First-principles data

formula & space group & case & functional & remark & phonon frequency at 50% thermal conductivity accumulation [THz] & phonon mean free path Λ corresponding to a normalized cumulative thermal conductivity of 50% [nm] \\
\hline
zincblende indium phosphide & - & S replacing P (S$_{\mathrm{P}}$), charge +1, no free-carrier scattering, 1e20 defects/cm³, 300 K, relaxation-time approximation & PBEsol (partly with r²SCAN force constants) + T-matrix and Boltzmann transport & the same calculation in r2SCAN missed its lab check on dopants that give free carriers; the defect's scattering is probably a little low & 1.3 & 490 \\
zinc-blende InAs & F-43m & vacancy on In's site, charge -3, no free-carrier scattering, 1e20 defects/cm³, 300 K, relaxation-time approximation & r²SCAN + T-matrix and Boltzmann transport & this method missed its lab check on dopants that give free carriers; the defect's scattering is probably a little low; the host's gap nearly or wholly closes in this functional; a lower structure may have been missed; this charge state may not be the stable one & 0.72 & 340 \\
wurtzite aluminum nitride & P6$_3$mc & Cd replacing Al (Cd$_{\mathrm{Al}}$), charge -1, no free-carrier scattering, 1e20 defects/cm³, 300 K, relaxation-time approximation & PBEsol (partly with r²SCAN force constants) + T-matrix and Boltzmann transport & the same calculation in r2SCAN missed its lab check on dopants that give free carriers; the defect's scattering is probably a little low; from a small supercell, whose images affect the defect strongly & 6.2 & 59 \\
zinc-blende AlP & F-43m & Ge on Al's site, charge +1, no free-carrier scattering, 1e20 defects/cm³, 300 K, relaxation-time approximation & HSE06 (partly with r²SCAN force constants) + T-matrix and Boltzmann transport & the same calculation in r2SCAN missed its lab check on dopants that give free carriers; the defect's scattering is probably a little low & 2.6 & 190 \\
4H-SiC & P63mc & Fe on Si's site, 4H polytype, hexagonal (h) Si site, neutral, 1e20 defects/cm³, 300 K, relaxation-time approximation & r²SCAN + T-matrix and Boltzmann transport & this method missed its lab check & 3.4 & 1200 \\
diamond-cubic germanium & Fd-3m & substitutional Te (Te$_{\mathrm{Ge}}$), charge +2, no free-carrier scattering, 1e20 defects/cm³, 300 K, relaxation-time approximation & HSE06 (partly with r²SCAN force constants) + T-matrix and Boltzmann transport & the same calculation in r2SCAN missed its lab check on dopants that give free carriers; from a small supercell, whose images affect the defect strongly & 1.1 & 780 \\
w-indium nitride & - & Ge replacing In (Ge$_{\mathrm{In}}$), charge +1, no free-carrier scattering, 1e20 defects/cm³, 300 K, relaxation-time approximation & HSE06 (partly with r²SCAN force constants) + T-matrix and Boltzmann transport & the same calculation in r2SCAN missed its lab check on dopants that give free carriers; the defect's scattering is probably a little low & 1.7 & 480 \\
alpha-alumina & R-3c & Mo replacing Al (Mo$_{\mathrm{Al}}$), charge +3, no free-carrier scattering, 1e20 defects/cm³, 300 K, relaxation-time approximation & r²SCAN + T-matrix and Boltzmann transport & this method missed its lab check on dopants that give free carriers; the defect's scattering is probably a little low; may not be converged in the phonon mesh & 3.9 & 46 \\
cubic boron phosphide & - & Be replacing B (Be$_{\mathrm{B}}$), charge -1, no free-carrier scattering, 1e20 defects/cm³, 300 K, relaxation-time approximation & r²SCAN + T-matrix and Boltzmann transport & this method missed its lab check on dopants that give free carriers & 4.7 & 690 \\
monoclinic zirconia & - & H replacing O (H$_{\mathrm{O}}$), threefold O site, charge +1, no free-carrier scattering, 1e20 defects/cm³, 300 K, relaxation-time approximation & r²SCAN + T-matrix and Boltzmann transport & this method missed its lab check on dopants that give free carriers; the defect's scattering is probably a little low; the host's anharmonic force constants fit less well than usual & 2.8 & 26 \\
zinc-blende GaP & F-43m & W on Ga's site, charge -1, no free-carrier scattering, 1e20 defects/cm³, 300 K, relaxation-time approximation & r²SCAN + T-matrix and Boltzmann transport & this method missed its lab check on dopants that give free carriers; the defect's scattering is probably a little low & 1.6 & 400 \\
beta-gallium oxide & - & Fe replacing Ga (Fe$_{\mathrm{Ga}}$), octahedral Ga site, charge +2, 3 unpaired electrons, no free-carrier scattering, 1e20 defects/cm³, 300 K, relaxation-time approximation & r²SCAN + T-matrix and Boltzmann transport & this method missed its lab check on dopants that give free carriers; the defect's scattering is probably a little low; leaves out scattering by the defect's spin or reorientation; the change in the bonds probably reaches beyond the atoms calculated & 2.1 & 81 \\
diamond cubic silicon & - & substitutional Sb (Sb$_{\mathrm{Si}}$), charge +1, no free-carrier scattering, 1e20 defects/cm³, 300 K, relaxation-time approximation & r²SCAN + T-matrix and Boltzmann transport & this method missed its lab check on dopants that give free carriers & 1.7 & 610 \\
zincblende boron arsenide & - & Fe replacing B (Fe$_{\mathrm{B}}$), neutral, 1 unpaired electron, 1e20 defects/cm³, 300 K, relaxation-time approximation & HSE06 (partly with r²SCAN force constants) + T-matrix and Boltzmann transport & the same calculation in r2SCAN missed its lab check; leaves out scattering by the defect's spin or reorientation; rough, as its spin state depends on the k-points & 5.5 & 59 \\
zincblende cadmium telluride & - & Zn replacing Cd (Zn$_{\mathrm{Cd}}$), neutral, 1e20 defects/cm³, 300 K, relaxation-time approximation & r²SCAN + T-matrix and Boltzmann transport & this method missed its lab check; a lower structure may have been missed; this charge state may not be the stable one & 0.70 & 170 \\
zinc-blende AlAs & F-43m & Sn on Al's site, charge +1, no free-carrier scattering, 1e20 defects/cm³, 300 K, relaxation-time approximation & PBEsol (partly with r²SCAN force constants) + T-matrix and Boltzmann transport & the same calculation in r2SCAN missed its lab check on dopants that give free carriers; the defect's scattering is probably a little low & 1.7 & 120 \\
wurtzite beryllium oxide & - & Li replacing Be (Li$_{\mathrm{Be}}$), charge -1, no free-carrier scattering, 1e20 defects/cm³, 300 K, relaxation-time approximation & HSE06 (partly with r²SCAN force constants) + T-matrix and Boltzmann transport & the same calculation in r2SCAN missed its lab check on dopants that give free carriers; the defect's scattering is probably a little low & 8.7 & 63 \\
indium gallium zinc oxide & R3m & Zr replacing In (Zr$_{\mathrm{In}}$), ordered model, charge +1, no free-carrier scattering, 1e20 defects/cm³, 300 K, relaxation-time approximation & HSE06 (partly with r²SCAN force constants) + T-matrix and Boltzmann transport & the same calculation in r2SCAN missed its lab check on dopants that give free carriers; the defect's scattering is probably a little low; the change in the bonds probably reaches beyond the atoms calculated; the real, disordered material conducts heat much less well & 1.8 & 180 \\
α-gallium nitride & - & Sc replacing Ga (Sc$_{\mathrm{Ga}}$), neutral, 1e20 defects/cm³, 300 K, relaxation-time approximation & HSE06 (partly with r²SCAN force constants) + T-matrix and Boltzmann transport & the same calculation in r2SCAN missed its lab check; from a small supercell, whose images affect the defect strongly & 2.8 & 420 \\
zincblende gallium arsenide & F-43m & Al in an interstitial position (Al$_{\mathrm{i}}$), charge +1, no free-carrier scattering, 1e20 defects/cm³, 300 K, relaxation-time approximation & PBEsol (partly with r²SCAN force constants) + T-matrix and Boltzmann transport & the same calculation in r2SCAN missed its lab check on dopants that give free carriers; the defect's scattering is probably a little low & 1.2 & 310 \\
carbon & Fd-3m & Cr in an interstitial position (Cr$_{\mathrm{i}}$), neutral, 1e20 defects/cm³, 300 K, relaxation-time approximation & PBEsol (partly with r²SCAN force constants) + T-matrix and Boltzmann transport & the same calculation in r2SCAN missed its lab check; from a small supercell, whose images affect the defect strongly; rough, as a distortion around the defect is nearly unstable & 12 & 57 \\
β-Si3N4 & P63/m & V on Si's site, charge -1, 2 unpaired electrons, no free-carrier scattering, 1e20 defects/cm³, 300 K, relaxation-time approximation & r²SCAN + T-matrix and Boltzmann transport & this method missed its lab check on dopants that give free carriers; the defect's scattering is probably a little low; leaves out scattering by the defect's spin or reorientation; this method makes the pure crystal's conductivity far too high & 2.7 & 390 \\
magnesium oxide & Fm-3m & F replacing O (F$_{\mathrm{O}}$), charge +1, no free-carrier scattering, 1e20 defects/cm³, 300 K, relaxation-time approximation & HSE06 (partly with r²SCAN force constants) + T-matrix and Boltzmann transport & the same calculation in r2SCAN missed its lab check on dopants that give free carriers; the defect's scattering is probably a little low & 6.1 & 39 \\
zinc-blende GaSb & F-43m & In on Ga's site, neutral, 1e20 defects/cm³, 300 K, relaxation-time approximation & HSE06 (partly with r²SCAN force constants) + T-matrix and Boltzmann transport & the same calculation in r2SCAN missed its lab check & 1.1 & 640 \\